Mg3Zn3SeO5 (R32) | PBEsol+D3 (remark: doubtful: the cell and its end members may not have kept one structure) | energy of mixing from MgZnO2 and MgZnSe2 in the P-6m2 structure 158.0 meV/atom